Calculated properties

Task: estimate the HSE06 result for PaI4 (space group C2/c).
Answer: calculated direct gap E_g^dir 2.87 eV

Task: estimate the HSE06 result for Gd₂OS₂ (space group P2₁/c, No. 14).
Answer: calculated direct gap E_g^dir 3.55 eV

Task: estimate the HSE06 result for RbBaVS₄ (space group P2₁/m, No. 11).
Answer: calculated direct gap E_g^dir 2.58 eV and calculated band gap including spin-orbit coupling 2.50 eV

Q: What does HSE06 give for K₂SiP₂ (space group Ibam, No. 72)?
A: The calculated direct gap E_g^dir is 2.55 eV and the calculated band gap including spin-orbit coupling is 1.98 eV.

Q: What does HSE06 give for C₁₀H₁₂N₄O₅S (space group P1, No. 1)?
A: The calculated direct gap E_g^dir is 4.27 eV and the calculated band gap including spin-orbit coupling is 4.18 eV.

Q: What does HSE06 give for C₁₄H₈CdN₄O₄ (space group P2₁/c, No. 14)?
A: The calculated direct gap E_g^dir is 4.55 eV and the calculated band gap including spin-orbit coupling is 4.40 eV.

Task: estimate the HSE06 result for In₂ZrCl₅F (space group I4mm, No. 107).
Answer: calculated direct gap E_g^dir 3.56 eV and calculated band gap including spin-orbit coupling 3.38 eV

Q: What does HSE06 give for Rb₂TeI₄Br₂ (space group C2/m, No. 12)?
A: The calculated direct gap E_g^dir is 2.36 eV, the calculated band gap including spin-orbit coupling is 1.89 eV and the calculated spin-orbit-corrected direct band-gap energy is 2.10 eV.

Task: estimate the HSE06 result for Tl₂CeU₂Se₆ (space group C2/m, No. 12).
Answer: calculated direct gap E_g^dir 0.40 eV

Task: estimate the HSE06 result for Na₃Ca₂MoO₆ (space group C2/m, No. 12).
Answer: calculated direct gap E_g^dir 2.09 eV

Q: What does HSE06 give for Li₃Tl₃HgBr₈ (space group R-3m, No. 166)?
A: The calculated direct gap E_g^dir is 2.72 eV, the calculated band gap including spin-orbit coupling is 2.45 eV and the calculated spin-orbit-corrected direct band-gap energy is 2.68 eV.

Task: estimate the r²SCAN+rVV10 result for K2MoOS3 (space group Pnma).
Answer: calculated direct gap E_g^dir 1.88 eV

Task: estimate the HSE06 result for Ca₁₁AlSb₉ (space group Iba2, No. 45).
Answer: calculated direct gap E_g^dir 1.48 eV, calculated band gap including spin-orbit coupling 1.35 eV and calculated spin-orbit-corrected direct band-gap energy 1.43 eV

Q: What does HSE06 give for TlTmIn₂Cl₆ (space group R-3, No. 148) (remark: 4f levels left out)?
A: The calculated direct gap E_g^dir is 3.63 eV, the calculated band gap including spin-orbit coupling is 3.55 eV and the calculated spin-orbit-corrected direct band-gap energy is 3.55 eV.

Q: What does GW (G0W0 from r²SCAN) give for GeSiSe3 (space group C2/m)?
A: The calculated direct gap E_g^dir is 1.94 eV, the QP renormalization factor Z_VBM is 0.77, the spectral weight of the quasiparticle peak at the CBM is 0.79, the calculated band gap including spin-orbit coupling is 1.92 eV and the calculated spin-orbit-corrected direct band-gap energy is 1.94 eV.

Task: estimate the HSE06 result for caesium tetrachlorocobaltate (space group Pnma, No. 62).
Answer: calculated direct gap E_g^dir 4.72 eV

Q: What does HSE06 give for KBeGaAs2 (space group C2/m)?
A: The calculated direct gap E_g^dir is 1.51 eV and the calculated band gap including spin-orbit coupling is 1.45 eV.

Q: What does HSE06 give for CeTm₃S₆ (space group P2₁/m, No. 11) (remark: 4f levels left out)?
A: The calculated direct gap E_g^dir is 1.81 eV.

Task: estimate the HSE06 result for Y6CoTe5 (space group C2/m).
Answer: calculated direct gap E_g^dir 0.19 eV

Task: estimate the HSE06 result for SrSnWO₆ (space group P-31c, No. 163).
Answer: calculated direct gap E_g^dir 4.18 eV, calculated band gap including spin-orbit coupling 4.07 eV and calculated spin-orbit-corrected direct band-gap energy 4.15 eV

Task: estimate the HSE06 result for Li₂CaCeBr₈ (space group P-1, No. 2).
Answer: calculated direct gap E_g^dir 2.28 eV, calculated band gap including spin-orbit coupling 2.07 eV and calculated spin-orbit-corrected direct band-gap energy 2.11 eV

Q: What does r²SCAN+rVV10 give for neptunium(V) fluoride (space group I4/m, No. 87)?
A: The calculated direct gap E_g^dir is 1.48 eV.

Q: What does r²SCAN+U+rVV10 give for CuAuF₅ (space group C2/c, No. 15)?
A: The calculated direct gap E_g^dir is 2.30 eV and the calculated band gap including spin-orbit coupling is 2.12 eV.

Task: estimate the HSE06 result for FeScO₃ (space group P6₃/mmc, No. 194).
Answer: calculated direct gap E_g^dir 3.18 eV